Calculated properties

DFT (LDA) run on rhombohedral Cu₆Zn (R3̄, no. 148), (101̄1) slab, thickness t = 4.2 Å finished: electronic density of states near the Fermi level (within about 0.2 eV) = 0.323 states/eV per atom
hybrid DFT (HSE06) run on ZrIrSi (Pnma), (100) surface, 6.5 Å film finished: electronic density of states near the Fermi level (within about 0.2 eV) = 0.510 states/eV per atom
optPBE-vdW run on trigonal Ni₂Ag₂In₅Bi (P3m1, no. 156) finished: electronic density of states near the Fermi level (within about 0.2 eV) = 0.482 states/eV per atom
WC run on cubic Rb₂NbCl₆ (Fm3̄m, no. 225), (1 1 1) slab, thickness t = 23.0 Å finished: electronic density of states near the Fermi level (within about 0.2 eV) = 1.174 states/eV per atom
DFT (LDA) run on tetragonal Ir₂Zn₂B (P4/mbm, no. 127), (1 0 0) slab, thickness t = 8.5 Å (remark: doubtful) finished: electronic density of states near the Fermi level (within about 0.2 eV) = 0.469 states/eV per atom
r2SCAN+rVV10 run on tetragonal Cr₃Si₄ (I4/mmm, no. 139), (1 1 0) slab, thickness t = 4.3 Å finished: electronic density of states near the Fermi level (within about 0.2 eV) = 0.433 states/eV per atom, spin polarization around the Fermi energy = -12.75 %, largest local magnetic moment (spin contribution) = 1.805 μB
DFT (PBEsol) run on tetragonal Pt₂Ag₃ (P4₂/m, no. 84), (0 0 1) slab, thickness t = 8.0 Å finished: electronic density of states near the Fermi level (within about 0.2 eV) = 0.794 states/eV per atom
TASK run on ScNiP (Pnma), (001) surface, 7.0 Å film finished: electronic density of states near the Fermi level (within about 0.2 eV) = 0.583 states/eV per atom
TASK run on orthorhombic Ta₃Mo (Immm, no. 71) finished: electronic density of states near the Fermi level (within about 0.2 eV) = 0.821 states/eV per atom, ⟨v_F⟩ = 5.221 10⁵ m/s
DFT (r2SCAN) run on Ba2MgAu6Si (R-3m), (11-20) surface, 10.1 Å film (remark: doubtful) finished: electronic density of states near the Fermi level (within about 0.2 eV) = 0.400 states/eV per atom
DFT (PBEsol) run on tetragonal MnGa₃ (P4₂/mnm, no. 136), (1 0 0) slab, thickness t = 9.2 Å (remark: doubtful) finished: electronic density of states near the Fermi level (within about 0.2 eV) = 0.488 states/eV per atom, spin polarization around the Fermi energy = -9.91 %, largest local magnetic moment (spin contribution) = 2.703 μB
hybrid DFT (HSE06) run on tetragonal BaMg₂AuSi (I4mm, no. 107), (1 0 0) slab, thickness t = 9.1 Å finished: electronic density of states near the Fermi level (within about 0.2 eV) = 0.380 states/eV per atom
SG4 run on trigonal SrLaCu₂As₂ (P3̄m1, no. 164) finished: electronic density of states near the Fermi level (within about 0.2 eV) = 0.364 states/eV per atom
HSE12s run on orthorhombic Ni₃CuAl₂ (Cmmm, no. 65), (1 0 0) slab, thickness t = 3.5 Å finished: electronic density of states near the Fermi level (within about 0.2 eV) = 0.446 states/eV per atom
hybrid DFT (HSE06) run on PdSnSe2, (11-20) film, about 8 Å thick (on the ordered crystal's own axes), with Ge for the outermost Sn finished: electronic density of states near the Fermi level (within about 0.2 eV) = 0.389 states/eV per atom
DFT (r2SCAN) run on Ti3Sn (I4/mmm), (100) surface, 8.0 Å film finished: electronic density of states near the Fermi level (within about 0.2 eV) = 1.052 states/eV per atom
hybrid DFT (HSE06) run on tetragonal Y₃ScAl₄ (P4/mmm, no. 123), (1 1 0) slab, thickness t = 7.4 Å finished: electronic density of states near the Fermi level (within about 0.2 eV) = 0.661 states/eV per atom
DFT (r2SCAN) run on monoclinic FePdSb₄ (P2₁/c, no. 14), (0 0 1) slab, thickness t = 12.8 Å finished: electronic density of states near the Fermi level (within about 0.2 eV) = 0.470 states/eV per atom
hybrid DFT (HSE06) run on HfPdNiAl (P-6m2), (11-20) surface, 10.4 Å film finished: electronic density of states near the Fermi level (within about 0.2 eV) = 0.406 states/eV per atom
SOGGA run on trigonal ScHf₂N₃ (P3̄m1, no. 164) finished: electronic density of states near the Fermi level (within about 0.2 eV) = 0.250 states/eV per atom
hybrid DFT (HSE06) run on Pd3NiZn2 (Cmmm), (010) surface, 19.0 Å film finished: electronic density of states near the Fermi level (within about 0.2 eV) = 0.223 states/eV per atom, largest local magnetic moment (spin contribution) = 1.044 μB
r2SCAN+D3(BJ) run on monoclinic HfVSe₃Te (Cm, no. 8), nanosheet, 2-layer slab finished: electronic density of states near the Fermi level (within about 0.2 eV) = 0.343 states/eV per atom, spin polarization around the Fermi energy = 63.17 %, largest local magnetic moment (spin contribution) = 1.627 μB
rVV10 run on tetragonal RuS (P4/nmm, no. 129), nanosheet, 4-layer slab finished: electronic density of states near the Fermi level (within about 0.2 eV) = 0.333 states/eV per atom
DFT (r2SCAN) run on orthorhombic SrMg₄Ga₂ (Cmmm, no. 65), (1 0 0) slab, thickness t = 6.8 Å finished: electronic density of states near the Fermi level (within about 0.2 eV) = 0.741 states/eV per atom
r2SCAN+SOC run on fluorite-type PtIn₂, (3 1 1) slab, thickness t = 5.8 Å finished: electronic density of states near the Fermi level (within about 0.2 eV) = 0.619 states/eV per atom
GAM run on tetragonal Co₂PtPd (P4/nmm, no. 129) finished: electronic density of states near the Fermi level (within about 0.2 eV) = 0.987 states/eV per atom, spin polarization around the Fermi energy = -71.38 %, largest local magnetic moment (spin contribution) = 2.096 μB
DFT (PBEsol) run on ScRuIn, (10-10) film, about 11 Å thick (on the ordered crystal's own axes), with Si for the outermost In finished: electronic density of states near the Fermi level (within about 0.2 eV) = 0.673 states/eV per atom
DFT (r2SCAN) run on tetragonal Pd₂Au₂Bi (P4/mbm, no. 127), (1 0 0) slab, thickness t = 10.8 Å finished: electronic density of states near the Fermi level (within about 0.2 eV) = 0.456 states/eV per atom
DFT (r2SCAN) run on tetragonal Pt₅Ag (P4/mmm, no. 123), (1 1 0) slab, thickness t = 9.8 Å finished: electronic density of states near the Fermi level (within about 0.2 eV) = 1.363 states/eV per atom
hybrid DFT (HSE06) run on tetragonal SrCa₂Al (P4/mmm, no. 123), (1 1 0) slab, thickness t = 8.0 Å finished: electronic density of states near the Fermi level (within about 0.2 eV) = 0.645 states/eV per atom
AM05 run on trigonal La₆Co₂Ni (P3̄1m, no. 162) finished: electronic density of states near the Fermi level (within about 0.2 eV) = 1.029 states/eV per atom
DFT (LDA) run on VTe4 (P4/nbm), sheet, 2 layers finished: electronic density of states near the Fermi level (within about 0.2 eV) = 0.248 states/eV per atom, spin polarization around the Fermi energy = 15.89 %, largest local magnetic moment (spin contribution) = 1.727 μB